Simulation summary

According to B2GP-PLYP-D3(BJ)//ωB97X-D3(BJ), gaseous RuCp(CO)⁻ (triplet, anion of: carbonyl(cyclopentadienyl)ruthenium) (remark: the singlet is spin-contaminated, so the true gap is probably about twice this) has an electronic energy of the singlet relative to the triplet of 0.14 eV. At the LDA on r²SCAN+rVV10 geometries level, a freestanding polar orthorhombic (Pmn2_1) HfO2 (110) slab with 4 cation layers (indexed on a 3.4 × 5.1 × 3.8 Å cell, bare) (remark: not checked against measurements) shows a surface energy (mean of both faces) of 1.58 J/m², an energy relative to the bulk monoclinic (P21/c) phase of 676.0 meV per cation, an energy of the crystal that it was cut from relative to the bulk monoclinic (P21/c) phase of 101.0 meV per cation and a magnitude of the difference between its faces' vacuum levels of 0.01 eV. At the transition-state theory with Eckart tunneling on PW6B95-D3(BJ)//ωB97X-D3(BJ) level, the gas-phase reaction MoO2Br2 + SiH3OSiOSiH3 → MoO2(SiBr(OSiH3)2)Br (second reactant: a molecular model of a twofold Si, which is a silylene; surface modeled: silica) (remark: not checked against measurements; in ωB97M-V at 300 °C it's limited by collisions, so only an upper bound; overstated, as the saddle lies below the reactants) shows a log10 of the rate constant in cm³ molecule⁻¹ s⁻¹ (100 °C, high-pressure limit) of -9.6, a log10 of the rate constant in cm³ molecule⁻¹ s⁻¹ (200 °C, high-pressure limit) of -9.6, a log10 of the rate constant in cm³ molecule⁻¹ s⁻¹ (300 °C, high-pressure limit) of -9.5 and a log10 of the rate constant in cm³ molecule⁻¹ s⁻¹ (400 °C, high-pressure limit) of -9.5. According to PBEsol + dilute-defect thermodynamics, Mo_Si in pentamolybdenum trisilicide (I4/mcm, no. 140) (the 8h Si site) (remark: not checked against measurements) has an effective formation energy at low temperature (stoichiometric crystal) of 1.22 eV.